DFT results

1. Rb2ThI6 in Fm-3m: HSEsol net magnetization 0.00 Bohr magnetons per atom
2. Na$_2$AuO in Pnnm: DFT (r2SCAN) net magnetization 0.00 Bohr magnetons per atom
3. NiCoF$_6$ in R$\bar{3}$: DFT (r2SCAN) net magnetization 0.38 Bohr magnetons per atom
4. VReBr6 in P-62m: r2SCAN+U+rVV10 net magnetization 0.00 Bohr magnetons per atom